At the transition-state theory on optB88-vdW//r2SCAN+rVV10 level, the reaction C5H14NSi* + H2O → SiMe3(NMe2) + OH* at a full inhibitor layer of (dimethylamino)trimethylsilane (bound by SiMe3(NMe2) → SiC5H14N* + ½ H2; 1.9 per nm²) on bare Ru(0001) slab (1.57 nm² periodic slab, gas held at 10 Pa) (remark: r2SCAN+rVV10 missed its lab check on layers' densities and losses) shows a Arrhenius activation energy of the reaction from the adsorbed state (250 °C) of 0.77 eV, a log10 of the rate constant of the reaction from the adsorbed state in s⁻¹ (250 °C) of 5.8, a log10 of the reverse rate constant in s⁻¹ (250 °C) of 4.5, a Arrhenius activation energy of desorption of the gaseous product (250 °C) of 1.00 eV, a log10 of the rate constant of desorption of the gaseous product in s⁻¹ (250 °C) of 9.2 and a log10 of the reaction probability per collision (250 °C) of -7.0.
According to LAK on r2SCAN geometries, a Zn atom (bonded to 4 O; 3.91 Å from the defect) at an O vacancy (charge +2; the missing O was bonded to 3 In and 1 Zn; nearest metals In at 2.2 Å, In at 2.6 Å, Zn at 2.7 Å, In at 2.7 Å and In at 3.3 Å) in a-In–Ga–Zn–O with cation ratio In:Ga:Zn = 2:1:1 (remark: such values missed their lab check; a learned potential made the glass; includes a lasting rearrangement of the glass) has a quadrupole coupling C_Q of ⁶⁷Zn of 25.2 MHz.
According to transition-state theory on RPBE//r2SCAN+rVV10, the reaction O-Ta(NtBu)(NEt2)2* + H2O → O-Ta(NtBu)(NEt2)(OH)* + HNEt2 (co-reactant's ligand exchange; following O-H* + Ta(NtBu)(NEt2)3 → O-Ta(NtBu)(NEt2)2* + HNEt2; the grafted Ta is bonded to two O of the surface) on a-InGaZnO4 with 6.9 OH/nm² (periodic surface cell, 1.16 nm²) (remark: r2SCAN+rVV10 missed its lab check on barriers; a higher saddle may lie on the way; one patch of a glass that a learned potential made; the reference surface relaxed to a lower form) has a log10 of the rate of crossing the barrier in s⁻¹ (from the gas at 1 Torr, per free site, 200 °C) of -2.6, a log10 of the rate of crossing the barrier in s⁻¹ (from the gas at 1 Torr, per free site, 300 °C) of -1.8, a log10 of the rate of crossing the barrier in s⁻¹ (from the gas at 1 Torr, per free site, 400 °C) of -1.2, a log10 of the rate constant of crossing the barrier in s⁻¹ (from the adsorbed state, 100 °C) of 3.8, a log10 of the rate constant of crossing the barrier in s⁻¹ (from the adsorbed state, 200 °C) of 5.7 and a log10 of the rate constant of crossing the barrier in s⁻¹ (from the adsorbed state, 300 °C) of 6.9.
According to B2GP-PLYP-D3(BJ)//ωB97X-D3(BJ), the gas-phase EI fragmentation pathway SnCl2(OH)2 + e⁻ → [SnCl2(OH)]⁺ + OH + 2e⁻ (remark: not checked against measurements) has a thermochemical threshold energy at 0 K of 12.10 eV.
According to transition-state theory on r2SCAN+rVV10 (no better than guessing on published processes), the initial uptake of tetrakis(dimethylamido)hafnium after the inhibitor acetylacetone (enol) (100 Pa; a layer with a one-molecule gap in each cell wherever it stays) on bare W(110) versus amorphous Ta2O5 with 4.7 OH per nm² (precursor at 10 Pa) (remark: this method missed its lab check on sticking probabilities; first steps on ideal surfaces, not a film's selectivity; one patch of a glass that a learned potential made; the slab has a lower form; this approach missed its lab check on selectivity; uptake on W(110) is rough) has a log10 of the uptake rate on W(110) over that on Ta2O5 (150 °C) of -3.4.
At the r2SCAN+rVV10 level, one H2 molecule in normal-density amorphous SiO2 generated by bond switching (diffusion bottleneck of a single cell, in an Si9O9 ring, centered 2.13 Å from the closest atom of the guest-free glass, closest contact d(H–O) = 2.24 Å) (remark: the glass is a bond-switching model) shows a length of the hop over the barrier of 6.0 Å, a largest net move of an atom of the glass in the hop over the barrier of 0.0 Å, a barrier of that single hop from its shallower side (at coarser settings) of 0.53 eV and a barrier of that single hop from its deeper side (at coarser settings) of 0.53 eV.
At the rev-vdW-DF2 level, Sc(acac)3 adsorbed on Sc/Si-terminated ScSi(010) (axes c < a < b) (acac: acetylacetonate) (remark: the program warned about an electronic state) shows a shortest bond from adsorbate Sc to surface Si of 2.83 Å, a shortest bond from adsorbate Sc to surface Sc of 3.31 Å, a shortest bond from adsorbate O to surface Sc of 2.01 Å, a shortest bond from adsorbate C to surface Sc of 2.37 Å, a longest C-C bond length within the adsorbate of 1.53 Å and a longest Sc-O bond length within the adsorbate of 2.27 Å.
At the optB88-vdW//rev-vdW-DF2 level, Mo(N(CH3)2)4* dissociation to Mo(CH3NCH2)(N(CH3)2)3* + H* on the Mo(110) slab with a pre-existing C adlayer of 9.1 atoms per nm² (cell cross-section 1.75 nm^2) (remark: the same calculation in rev-vdW-DF2 missed its lab check on clean surfaces' barriers; the surface itself rearranges; the layer rearranges into a lower form than its reference; it may split as it lands; the layer has a lower arrangement that the search missed; counts from the reactant's rearranged layer; may include a further rebuilding of the surface) shows an activation barrier from the adsorbed reactant of 0.89 eV.